Calculated properties

formula; symmetry; system; theory; remark; result
ZrSnSe₄; P2₁/m; ultrathin sheet, 1L nanosheet; LDA; -; theoretical direct gap Eg,dir 0.939 eV
ordered ZnS₀.₆Se₀.₄; Imm2; -; HLE16; -; theoretical Eg 3.1 eV
B1 NdP; -; calcium-for-neodymium substitution, 1 of 16 replaced; SevenNet-l3i5 (machine-learned potential); -; ΔE_sub 0.9 eV
Ta₃V₃Co₁₀; Imm2; -; PBEsol; -; Ta–neighbour distance averaged over the 12 closest atoms 2.589 Å
V₂WSi₂ (100) surface; P4/mbm; 9.7 Å thick layer; r2SCAN; -; γ_surf 2.5 J m⁻²
Ir₂Cu₃Al₃; P3m1; neutral iridium monovacancy (next to 4 Al and 7 Cu), supercell size: 32 atoms, reference: pure elements; optB88-vdW; doubtful: it includes the strain energy of another functional's geometry; ΔEf 1.2 eV
TiIn3; I4/mmm; (100) surface, 4.2 Å film; r2SCAN+SOC; -; γ_surf 1.0 J m⁻²
RhCu₈ (110) surface; I4/mmm; 16.1 Å thick layer; PBEsol; -; WF 4.7 eV
AgH3NBr; P21/m; -; HSE06; -; formation enthalpy -0.5 eV/atom
Sc4GeTeSe2; P2/m; neutral Se vacancy (site 2 of 2), 32-atom cell; PBEsol; -; density of states within about 0.4 eV of the Fermi energy 0.454 states/eV per atom
AlB2-type YB2; P6/mmm; Pb substituting for Y, 1 in 8; HSE06; -; ΔE_sub 4.3 eV
MgAg2GeSe4; I-4; Pb substituting for Ag (site 2 of 2), 1 in 8; HSE06; -; "theoretical max. energy gap near EF 0.986 eV; theoretical electronic gap between occupied and empty levels 0.000 eV"
Hf₂Zr₄GaSb₂; Amm2; -; PET-MAD-S 1.6 (machine-learned potential); -; "transverse acoustic velocity vT in polycrystalline form 2.393 km s⁻¹; elastic-constant Debye temperature TD 284.5 K"
Pb₆STe₅; P3̄m1; -; HSE06; -; theoretical direct gap Eg,dir 1.051 eV
Ba8ZnGa2; C2/m; (110) surface, 16.4 Å film; HSE06; doubtful: it includes the strain energy of another functional's geometry; γ_surf 0.4 J m⁻²
ZrPt₃Al₂; P6₃/mmc; zinc-for-aluminum substitution, 1 of 12 replaced; PBEsol; -; density of states within about 0.4 eV of the Fermi energy 0.406 states/eV per atom
Ca₄Fe₄P₄C₃N; I4mm; -; PBEsol+DMFT; -; theoretical Eg 0.0 eV
ordered Hf₀.₅Ti₀.₅Zn; P4/mmm; neutral titanium on the zinc site, 32 atoms per supercell; r2SCAN; doubtful: the moment doesn't fit the electron count, so bands are partly filled on this k-mesh; "net spin magnetisation per cell 1.762 Bohr magnetons; largest local spin magnetic moment μ_spin 1.416 Bohr magnetons"
CaTlBr₃; P2₁/m; ultrathin sheet, 2L; LDA; -; mh* (harmonic average over directions) 2.125 mₑ
DyAgTe₂; P4̄2₁m; -; PBEsol+SOC; -; "density of states within about 0.2 eV of the Fermi energy 2.055 states/eV per atom; largest local spin magnetic moment μ_spin 4.555 Bohr magnetons; largest single-atom μ_orb (magnitude) 3.206 Bohr magnetons"
Co₃Al₃Si; R3̄m; -; PBEsol; -; "a-axis lattice constant 7.806 Å; lattice parameter c 4.903 Å"
Rh2Pt; P-3m1; (0001) surface, 6.6 Å film; HSE03+SOC; doubtful: it includes the strain energy of another functional's geometry; γ_surf 2.4 J m⁻²
ZrMo₃C₂N₂; C2/m; neutral carbon on the nitrogen site, supercell size: 32 atoms, reference: pure elements; PET-OMat-S (machine-learned potential); -; ΔEf 1.5 eV
NbMo₃S₄Se₄; -; iron-for-molybdenum substitution (next to 2 S and 4 Se) in a sheet, doped with 11.1% iron; r2SCAN; -; density of states within about 0.4 eV of the Fermi energy 0.198 states/eV per atom